Computed values

diamond cubic Si (Fd-3m), Sn on Si's site next to a vacancy of Si, net spin 1 μB at charge -1 and 0 μB at charge -2; HSE06 + one-dimensional multiphonon theory (remark: it has rearranged away from the named sites; other routes probably dominate; such values missed their lab check badly, and real capture can be far faster); direct nonradiative multiphonon electron capture cross section at room temperature, initial charge state -1 4e-18 cm²; direct nonradiative multiphonon electron capture cross section at T = 150 K, initial charge state -1 5.9e-19 cm²; direct nonradiative multiphonon electron capture cross section at T = 450 K, initial charge state -1 1.1e-17 cm²; electron capture coefficient C_n at room temperature by direct multiphonon capture, initial charge state -1 8.4e-11 cm³/s; E_σ for electron capture near 300 K, initial charge state q = -1 0.07 eV
β-Si3N4, As_N, N site with 3 Si ligands, mean bond length 1.73 Å, net spin moment 1 μB when the charge is +1 and 0 μB when it is 0, metastable geometry at charge 0; HSE06 + one-dimensional multiphonon theory (remark: one charge is never the lowest (negative U); other routes probably dominate; such values missed their lab check badly, and real capture can be far faster); direct multiphonon hole capture cross-section at room temperature, charge state 0 3.2e-20 cm²; direct multiphonon hole capture cross-section at 150 K, charge state 0 2.8e-20 cm²; direct multiphonon hole capture cross-section at 450 K, charge state 0 6.1e-20 cm²; nonradiative hole capture coefficient at room temperature, direct multiphonon emission, for a centre initially in charge state 0 3.7e-13 cm³/s; thermal activation energy of σ_p near 300 K, hole capture by the defect in charge state 0 0.02 eV
Ga1 N1, N_i, total spin moment of 2 μB in the +1 charge state and 1 μB in the 0 charge state; HISS + one-dimensional multiphonon theory with HSE06 coupling (remark: other routes probably dominate; such values missed their lab check badly, and real capture can be far faster); direct nonradiative multiphonon electron capture cross section at room temperature, initial charge state +1 1.7e-17 cm²
monoclinic Hf1 O4 Zr1 (Pc, No. 7), Mg_Hf, N↑ − N↓ equivalent to 1 μB at q = +1 and 0 μB at q = 0, higher-lying local minimum at q = 0; HSE06 + one-dimensional multiphonon theory (remark: the same atoms are lower as another defect; the host also self-traps holes; from an extrapolated curve; such values missed their lab check badly, and real capture can be far faster); direct multiphonon hole capture cross-section at room temperature, charge state 0 1.8e-15 cm²; direct multiphonon hole capture cross-section at 150 K, charge state 0 1.9e-15 cm²; direct multiphonon hole capture cross-section at 450 K, charge state 0 1.9e-15 cm²; nonradiative hole capture coefficient at room temperature, direct multiphonon emission, for a centre initially in charge state 0 1.4e-08 cm³/s; thermal activation energy of σ_p near 300 K, hole capture by the defect in charge state 0 0.00 eV
monoclinic HfO2 (P21/c, No. 14), F_O, 3-coordinate O site, mean O–Hf bond length 2.08 Å, spin-only moments 1 μB (charge 0) and 0 μB (charge -1); HSE06 + one-dimensional multiphonon theory (remark: near or past the s-wave limit, so it only shows fast capture; such values missed their lab check badly, and real capture can be far faster); direct nonradiative multiphonon electron capture cross section at room temperature, initial charge state 0 4.1e-16 cm²; direct nonradiative multiphonon electron capture cross section at T = 150 K, initial charge state 0 5.1e-17 cm²; direct nonradiative multiphonon electron capture cross section at T = 450 K, initial charge state 0 1.1e-15 cm²; electron capture coefficient C_n at room temperature by direct multiphonon capture, initial charge state 0 3.9e-09 cm³/s; E_σ for electron capture near 300 K, initial charge state q = 0 0.07 eV
monoclinic Ga1 In1 O4 Zn1 (P2/m, No. 10), Va_In, ordered cation arrangement, at the In site with 6 O nearest neighbours, mean distance 2.19 Å, net magnetization 1 μB in charge state 0 and 2 μB in charge state -1, metastable structure in charge state 0; DD-r2SCAN + one-dimensional multiphonon theory with HSE06 coupling (remark: may be a broken-symmetry spin state; one charge is never the lowest (negative U); from an extrapolated curve; other routes probably dominate; near or past the s-wave limit, so it only shows fast capture; such values missed their lab check badly, and real capture can be far faster); direct multiphonon hole capture cross-section at room temperature, charge state -1 6e-14 cm²
beta-Ga2O3, Mn_Ga, 6-coordinate Ga site, mean Ga–O bond length 2.00 Å, spin-only moments 4 μB (charge 0) and 5 μB (charge -1); HISS + one-dimensional multiphonon theory with HSE06 coupling (remark: the host also self-traps holes; from an extrapolated curve; other routes probably dominate; such values missed their lab check badly, and real capture can be far faster); direct multiphonon hole capture cross-section at room temperature, charge state -1 2e-22 cm²
zinc-blende InP (F-43m), Si on P's site, net spin 1 μB at charge 0 and 0 μB at charge -1; HSE06 + one-dimensional multiphonon theory (remark: from an extrapolated curve; near or past the s-wave limit, so it only shows fast capture; such values missed their lab check badly, and real capture can be far faster); direct multiphonon hole capture cross-section at room temperature, charge state -1 6.5e-13 cm²; direct multiphonon hole capture cross-section at 150 K, charge state -1 1.1e-12 cm²; direct multiphonon hole capture cross-section at 450 K, charge state -1 4.5e-13 cm²; nonradiative hole capture coefficient at room temperature, direct multiphonon emission, for a centre initially in charge state -1 9.2e-06 cm³/s; thermal activation energy of σ_p near 300 K, hole capture by the defect in charge state -1 -0.02 eV
4H-SiC, Cu_Si, hexagonal Si site, spin moment 2 μB in charge state -1 and 1 μB in charge state -2; r2SCAN + one-dimensional multiphonon theory with HSE06 coupling (remark: from an extrapolated curve; other routes probably dominate; such values missed their lab check badly, and real capture can be far faster); direct nonradiative multiphonon electron capture cross section at room temperature, initial charge state -1 9e-21 cm²; direct multiphonon hole capture cross-section at room temperature, charge state -2 8.4e-22 cm²
alpha-quartz SiO2 (P3221, No. 154), N_i, total spin moment of 1 μB in the 0 charge state and 0 μB in the -1 charge state; HISS + one-dimensional multiphonon theory with HSE06 coupling (remark: depends on where the coupling is taken; such values missed their lab check badly, and real capture can be far faster); direct nonradiative multiphonon electron capture cross section at room temperature, initial charge state 0 3.7e-18 cm²
zinc-blende SiGe (F-43m), W on Si's site, an ordered alloy, net spin 2 μB at charge 0 and 1 μB at charge -1; HSE06 + one-dimensional multiphonon theory (remark: the same atoms are lower as another defect; the spin is unsure; such values missed their lab check badly, and real capture can be far faster); direct nonradiative multiphonon electron capture cross section at room temperature, initial charge state 0 9.5e-16 cm²; direct nonradiative multiphonon electron capture cross section at T = 150 K, initial charge state 0 1.7e-15 cm²; direct nonradiative multiphonon electron capture cross section at T = 450 K, initial charge state 0 6.5e-16 cm²; electron capture coefficient C_n at room temperature by direct multiphonon capture, initial charge state 0 1.9e-08 cm³/s; E_σ for electron capture near 300 K, initial charge state q = 0 -0.02 eV
Ge, Co_Ge, total spin moment of 2 μB in the -1 charge state and 3 μB in the -2 charge state; r2SCAN + one-dimensional multiphonon theory with HSE06 coupling (remark: depends on the cell's size; the carrier changes its orbital on the way; this level is far from its measurements; other routes probably dominate; such values missed their lab check badly, and real capture can be far faster); direct nonradiative multiphonon electron capture cross section at room temperature, initial charge state -1 3.4e-18 cm²